DFT results

Task: estimate the r2SCAN+rVV10 result for ZnAgBa4 (P4/mmm, No. 123).
Answer: 400–700 nm absorption cross section per volume of a sphere in water in the small-particle limit 37 μm²/μm³ and 700–1350 nm absorption cross section per volume of a sphere in water in the small-particle limit 7.9 μm²/μm³

Task: estimate the r2SCAN result for Os2PrB2 (Fddd, No. 70).
Answer: 400–700 nm absorption cross section per volume of a sphere in water in the small-particle limit 14 μm²/μm³ and 700–1350 nm absorption cross section per volume of a sphere in water in the small-particle limit 4.3 μm²/μm³

Task: estimate the r2SCAN result for Ir2YLaGe4 (Immm, No. 71).
Answer: 400–700 nm absorption cross section per volume of a sphere in water in the small-particle limit 12 μm²/μm³ and 700–1350 nm absorption cross section per volume of a sphere in water in the small-particle limit 7.2 μm²/μm³

Task: estimate the r2SCAN result for Ga3CuLa2 (Fmmm, No. 69).
Answer: 400–700 nm absorption cross section per volume of a sphere in water in the small-particle limit 18 μm²/μm³ and 700–1350 nm absorption cross section per volume of a sphere in water in the small-particle limit 8.3 μm²/μm³

Q: What does r2SCAN give for GaPt2 (Pmma, No. 51)?
A: The 400–700 nm absorption cross section per volume of a sphere in water in the small-particle limit is 12 μm²/μm³ and the 700–1350 nm absorption cross section per volume of a sphere in water in the small-particle limit is 2.4 μm²/μm³.

Task: estimate the r2SCAN result for Al6Sc2Y (P6/mmm, No. 191).
Answer: 400–700 nm absorption cross section per volume of a sphere in water in the small-particle limit 12 μm²/μm³ and 700–1350 nm absorption cross section per volume of a sphere in water in the small-particle limit 5.1 μm²/μm³

Task: estimate the r2SCAN result for Zn6Cu5Pt (Cmmm, No. 65).
Answer: 400–700 nm absorption cross section per volume of a sphere in water in the small-particle limit 27 μm²/μm³ and 700–1350 nm absorption cross section per volume of a sphere in water in the small-particle limit 0.94 μm²/μm³

Task: estimate the r2SCAN+rVV10 result for 1T-PdS2.
Answer: 400–700 nm absorption cross section per volume of a sphere in water in the small-particle limit 12 μm²/μm³ and 700–1350 nm absorption cross section per volume of a sphere in water in the small-particle limit 3.9 μm²/μm³

Q: What does r2SCAN give for PuLiN2 (I41/amd, No. 141)?
A: The 400–700 nm absorption cross section per volume of a sphere in water in the small-particle limit is 9.9 μm²/μm³ and the 700–1350 nm absorption cross section per volume of a sphere in water in the small-particle limit is 7.0 μm²/μm³.

Q: What does r2SCAN give for Al2Pd5Ca3 (P4/mbm, No. 127)?
A: The 400–700 nm absorption cross section per volume of a sphere in water in the small-particle limit is 42 μm²/μm³ and the 700–1350 nm absorption cross section per volume of a sphere in water in the small-particle limit is 3.7 μm²/μm³.

Task: estimate the r2SCAN+rVV10 result for YSr3Te4 (Cmmm, No. 65).
Answer: 400–700 nm absorption cross section per volume of a sphere in water in the small-particle limit 1.9 μm²/μm³ and 700–1350 nm absorption cross section per volume of a sphere in water in the small-particle limit 13 μm²/μm³

Q: What does r2SCAN give for Sn3Ga4In2 (C2/m, No. 12)?
A: The 400–700 nm absorption cross section per volume of a sphere in water in the small-particle limit is 4.8 μm²/μm³ and the 700–1350 nm absorption cross section per volume of a sphere in water in the small-particle limit is 1.2 μm²/μm³.

Q: What does r2SCAN give for In2Rh2Ca (P4/mbm, No. 127)?
A: The 400–700 nm absorption cross section per volume of a sphere in water in the small-particle limit is 19 μm²/μm³ and the 700–1350 nm absorption cross section per volume of a sphere in water in the small-particle limit is 5.9 μm²/μm³.

Q: What does r2SCAN+rVV10 give for Mo3TlSe3 (P63/m, No. 176)?
A: The 400–700 nm absorption cross section per volume of a sphere in water in the small-particle limit is 5.6 μm²/μm³ and the 700–1350 nm absorption cross section per volume of a sphere in water in the small-particle limit is 0.95 μm²/μm³.

Task: estimate the r2SCAN result for CsCl-type GdAg (Pm-3m).
Answer: 400–700 nm absorption cross section per volume of a sphere in water in the small-particle limit 28 μm²/μm³ and 700–1350 nm absorption cross section per volume of a sphere in water in the small-particle limit 6.9 μm²/μm³

Q: What does r2SCAN give for InAuPt (Pmc21, No. 26)?
A: The 400–700 nm absorption cross section per volume of a sphere in water in the small-particle limit is 27 μm²/μm³ and the 700–1350 nm absorption cross section per volume of a sphere in water in the small-particle limit is 6.2 μm²/μm³.